W(100) with one W atom 3.1 Å below the surface replaced by Ge / r2SCAN+rVV10 on rescaled rev-vdW-DF2 geometries (remark: the same calculation in rev-vdW-DF2 missed its lab check on pure metals) / E_f(Ge_W) with respect to solid Ge and W 1.06 eV / ΔE_seg (this site minus the equivalent site at 4.6 Å depth) -0.47 eV
Si, substitutional Sb paired with a single vacancy (SbSi–VSi), net spin 1 μB at charge 0 and 0 μB at charge -1, in a metastable form at charge 0 / DD-r2SCAN (remark: the spin is unsure; may be a broken-symmetry spin state; it has rearranged away from the named sites) / total mass-weighted distortion ΔQ (0/-1) 8.74 amu^½ Å / maximum displacement of any atom between the q = 0 and q = -1 geometries 0.70 Å
the gas-phase reaction Ru(cymene) + Si(OH)(NH2)3 → RuH(OSi(NH2)3)(cymene), second reactant: a molecular model of a silanol on nitride; surface modeled: silicon nitride; cymene: p-cymene / r2SCAN-D4//ωB97X-D3(BJ) (ωB97X-V for some structures) (remark: not checked against measurements) / reaction enthalpy ΔHr (298 K) -198.8 kJ mol⁻¹
Ge, substitutional Co (CoGe) / DD-RSH-CAM (remark: an unsure finite-size correction; spin-orbit coupling matters here, and is left out; may be too deep; less sure for a partly filled d or f shell; this method missed its lab check) / ε(0/-1) − Ev 0.06 eV / Ec − ε(0/-1) 0.66 eV [measured: Ge (Fd-3m): defect level above the valence band 0.25 eV (for Co, 300 K, acceptor), defect level below the conduction band 0.3 eV (for Co, acceptor)]
amorphous mixed oxide of indium, gallium and zinc in the atomic proportions 2:1:1, 11 O atoms (those within 4 Å of the defect) at an O vacancy (charge +2; the missing O was bonded to 2 In, 1 Ga and 1 Zn; nearest metals In at 2.1 Å, Zn at 2.4 Å, Ga at 2.4 Å, In at 2.7 Å and In at 3.5 Å) / r²SCAN (remark: not checked against measurements; a learned potential made the glass; the structure isn't a minimum in HSE06; without the cell's charged background, about 0.2 eV higher per unit of positive charge) / average O 1s XPS binding-energy shift (initial-state approximation, referenced to the same atoms without the defect) 0.26 eV
antipolar Pbca HfO2 co-doped with 12.5% Y and 6.25% Si on the cation sublattice and charge-compensated by 3.12% vacancies on the O sublattice, stress-free, one quasi-random Hf26Y4Si2O62 cell / r2SCAN+rVV10 (remark: not checked against measurements; the polar phase is strongly distorted) / relative energy (polar Pca2_1 phase = 0) -2.8 meV per formula unit
In2O3 in the amorphous phase, O atom (bonded to 4 In; 3.13 Å from the defect) at interstitial H (charge +1; as a hydroxyl; nearest metals In at 2.5 Å, In at 2.5 Å, In at 2.7 Å, In at 2.8 Å and In at 2.9 Å) / LAK on r2SCAN geometries (remark: such values missed their lab check; a learned potential made the glass; the sign means little, as η is near 1) / NQCC C_Q for ¹⁷O 1.73 MHz
amorphous InGaZnO4 surface at a coverage of 6.9 OH per nm², Cl atom (bonded to Ga of the surface; accepting an H bond from O) of reacted TaCl5 (split into Cl4Ta (on In and O) and Cl (on Ga)), coverage 0.86 per nm² / r2SCAN+rVV10 (remark: one small patch, and a learned potential made the glass; the surface is metastable, as it has a lower form; other products may be lower) / r(Cl_ads–Ga_surf) 2.29 Å / hydrogen-bond distance to the H of the donor O–H group 2.17 Å / height relative to the topmost heavy atom of the surface before adsorption -0.8 Å
the aqueous cleavage of the Si-N bond of SiF3-NHSiH3 (a cluster model of silicon nitride) by HF2⁻, 3 further explicit waters, etchant at 1 mol/L, an alternative to the lowest path found, associative path / ωB97M-V/SMD//B3LYP-D4 (remark: this method missed its lab check; the vibrations don't confirm a saddle; ωB97M-V's Si-N barriers are far below those from measured etch rates) / ΔG‡ at 25 °C (maximum rise in G from the reactants or any prior minimum) 28.9 kJ mol⁻¹
anatase-type TiO2 with Ce occupying 1 of the Ti sites in 16 formula units, stress-free, space group C2, the ideal anatase cell's axes a ≤ b, single domain at 0 K and fixed strain / GGA-PBEsol (remark: the same calculation in r2SCAN+rVV10 missed its lab check; the cell is polar, so this may be a frozen ferroelectric's response) / lowest principal static dielectric constant 32.3 / principal static dielectric constant ε2 (ε1 ≤ ε2 ≤ ε3) 76.9 / maximum principal static relative permittivity 82.8
β-Ga2O3 (space group C2/m), interstitial O, in its lowest form at each charge / HSE (remark: the supercell may bias an open shell's anisotropy; not checked against measurements) / ∂E^f/∂ε_biax, (001) plane, tensile ε > 0, q = +1, EF = VBM -142 meV/% / strain derivative of the defect formation energy under uniaxial tension along [100], charge state +1, Fermi level at the VBM -20 meV/%
rock salt Al0.75Sc0.25N with Gd on 12.5% of the cation sites, stress-free, one quasi-random Al30Sc12Gd6N48 cell / GGA-PBEsol (remark: the same calculation in r2SCAN+rVV10 missed its lab check) / energy relative to the wurtzite phase 136.5 meV per formula unit
clean monoclinic HfO2(-111) slab, Cl atom (bonded to Al, and to Hf of the surface) of intact adsorbed AlMe2Cl, coverage 0.76 per nm² / r2SCAN on r2SCAN+rVV10 geometries / ground-state q_Bader(Cl) -0.79 e / net Bader charge of the core-ionized chlorine atom, core-hole charge included -0.02 e / adsorbate Bader electron gain in the core-hole state (overstates charge transfer) 0.17
amorphous mixed oxide of indium, gallium and zinc in the atomic proportions 2:1:3, Zn atom (neighbours O at 1.92, 2.01 and 2.13 Å; H at 1.59 Å; nearest metal Zn at 2.86 Å; 1.59 Å from the defect) at interstitial H (charge -1; as H on metal; nearest metals Zn at 1.6 Å, Zn at 1.7 Å, In at 2.9 Å, In at 3.1 Å and Zn at 3.3 Å) / r²SCAN (remark: such values missed their lab check; a learned potential made the glass; usually not the lowest form at this charge) / C_Q(⁶⁷Zn) 25.2 MHz / η (EFG) 0.79
[Sn(C5H7O2)(OH)3(H2O)] dissolved in water, octahedral, singlet, ligand bound by 2 carbonyl O; ligand, in any protonation state: acetylacetonate / B3LYP-D4/C-PCM with 12 explicit outer waters / mean bond length from Sn to the ligand's carbonyl O 2.115 Å / mean Sn–OH bond distance 2.033 Å / average tin–water bond length 2.207 Å / number of hydrogen bonds accepted from the solute by outer-shell water molecules 5 / number of hydrogen bonds accepted from outer-sphere water molecules 5
the aqueous cleavage of the Si-N bond of Si(NHSiH3)2F-NHSiH3 (a cluster model of silicon nitride) by NH2O⁻, 3 further explicit waters, etchant at 1 mol/L, associative path / r2SCAN-D4/SMD//B3LYP-D4 (remark: this method missed its lab check; the change with temperature is unreliable; ωB97M-V's Si-N barriers are far below those from measured etch rates) / log₁₀(k_TST/s⁻¹) per bond (80 °C, [etchant] = 1 M) 4.6